Computed values

PET-OMat-S (machine-learned potential) predicts that Te replacing Cl in K₂OsO₂Cl₄ [I4/mmm, no. 139] (1 in 16) has a substitution energy of 2.42 eV.

r2SCAN+SOC predicts that Mg replacing Ga (next to 3 N) in Ga₄N₃As [Cm, no. 8] (1 in 16) (remark: doubtful: it includes the strain energy of another functional's geometry) has a substitution energy of -0.66 eV.

PET-OMat-S (machine-learned potential) predicts that Rb replacing K in Cs₂KRhF₆ [Fm3̄m, no. 225] (1 in 4) has a substitution energy of 0.26 eV.

N12 gives Al replacing Zn (4-fold site) in ThZn₄ [I4/mmm, no. 139] (1 in 20) (remark: doubtful: it includes the strain energy of another functional's geometry) a substitution energy of -0.45 eV.